Computed values

PET-MAD-S 1.6 (machine-learned potential) run on fluorite-type strontium chloride (Fm-3m, #225), (110)-plane biaxial strain: -1% finished: average κL at 300 K = 2.831 W/(m K), mean phonon thermal conductivity κph at 300 K, excluding phonon-isotope scattering = 2.850 W/(m K); vs measured: unstrained SrCl2 (Fm-3m): thermal conductivity = 2.2074 W/(m K) (ceramic, 299.01 K, 99% dense, hot pressed with 3 vol% TiO2, corrected for radiation and TiO2, radial heat flow)
PBEsol run on gamma-titanium aluminide, at 20 GPa finished: volume = 13.9 A^3/atom
LDA run on CdZnS2 (P-4m2, #115), lattice fixed to that of CdZnSe2 finished: average electron effective mass = 0.11 mₑ
r²SCAN run on InGaBAs3 (Imm2) (remark: doubtful: the gap is so narrow that the bands may be inverted) finished: average electron effective mass = 0.06 mₑ
PBEsol run on BeHgS2 (R3m), +2.4% uniaxial strain along [0001] finished: C13 = 46.29 GPa, C33 = 171.2 GPa, C44 = 30.05 GPa, E_strained − E_unstrained = 4.497 meV per atom, stress along the uniaxial loading direction (positive for tension) = 3.234 GPa, Poisson's ratio (Voigt–Reuss–Hill average) = 0.303
optB88-vdW run on HfSiC2 (P3m1, #156), (0001)-plane biaxial strain: +1.6% finished: volume = 13.4 A^3/atom
PBEsol run on YGaN2 (P3m1, #156), (11-20)-plane biaxial strain: -0.75% (remark: doubtful) finished: directional harmonic mean hole mass ⟨1/mh*⟩⁻¹ = 1.786 mₑ
r²SCAN run on rock-salt ZrB (Fm-3m) finished: density of states within about 0.2 eV of the Fermi energy = 0.558 states/eV per atom, avg. Fermi velocity vF = 6.843 10⁵ m/s, direction-averaged ωp = 6.961 eV, direction-averaged ρλ = 7.250 10⁻¹⁶ Ω m²
PW91 run on LiMg2Ag3 (P-3m1, #164) (remark: doubtful: it includes the strain energy of another functional's geometry) finished: energy relative to the composition-weighted average of MgAg and LiAg in their Pm-3m forms = -3.423 meV per atom
r²SCAN run on Sr2N (strontium subnitride) (R-3m, #166), lattice fixed to that of Ca2N finished: density of states within about 0.2 eV of the Fermi energy = 0.311 states/eV per atom, avg. Fermi velocity vF = 4.681 10⁵ m/s, direction-averaged ωp = 2.796 eV, in-plane Drude plasma frequency = 3.264 eV, free-carrier plasma energy in the c direction = 1.463 eV, direction-averaged ρλ = 30.58 10⁻¹⁶ Ω m²
PBE run on TaRhCo2 (P4/mmm, #123) (remark: without LO-TO splitting) finished: top zone-centre optical mode = 246 cm^-1
WC run on Au2PdIn (P3m1, #156) finished: theoretical band-gap energy = 0.00 eV